Calculated properties

With r2SCAN meta-GGA, we obtain for a neutral S vacancy in 10H-ZnS (Wyckoff 2b, x = 1/3, y = 2/3, z = 0.18, under sulfur-rich conditions) an energy of formation of 4.0 eV.
With r2SCAN meta-GGA, we obtain for YAl₇N₈ (space group No. 8) a formation energy from the elements of -1.5 eV per atom.